Computed values

Q: What does GGA-PBEsol give for Rh substituting for Pt in Pt (space group I4/mmm) (1 in 32)?
A: The substitutional energy is 0.1 eV.

Task: estimate the PET-MAD-S 1.6 (machine-learned potential) result for a substitutional chlorine impurity at the carbon site in 211 MAX phase AlTi2C (1 in 8).
Answer: substitutional energy 1.5 eV

Task: estimate the r²SCAN result for a substitutional lithium impurity at the palladium site in AgPdLa2Sb4 (space group P-4m2) (1 in 4).
Answer: substitutional energy -0.5 eV

Q: What does r²SCAN+rVV10 give for F substituting for H in a sheet of LuHCl (1 in 8)?
A: The substitutional energy is -3.9 eV.

Task: estimate the r²SCAN result for a substitutional iridium impurity at the tungsten site in scheelite-type WBaO4 (space group I4_1/a) (1 in 4).
Answer: substitutional energy 8.6 eV

Task: estimate the r²SCAN+D3(BJ)+SOC result for a substitutional bromine impurity at the tellurium site in GaZn2CuTe4 (space group I-42m) (1 in 16) (remark: doubtful: it includes the strain energy of another functional's geometry).
Answer: substitutional energy 0.6 eV

Task: estimate the HSE result for a substitutional arsenic impurity at the sulfur site (site 4 of 4) in HgCd4S4Se (space group P1) (1 in 16) (remark: doubtful: it includes the strain energy of another functional's geometry).
Answer: substitutional energy 2.3 eV

Q: What does r²SCAN+rVV10+SOC give for rhenium at a substitutional site (11-fold site) in Ti (space group P6/mmm) (1 in 36)?
A: The substitutional energy is -0.2 eV.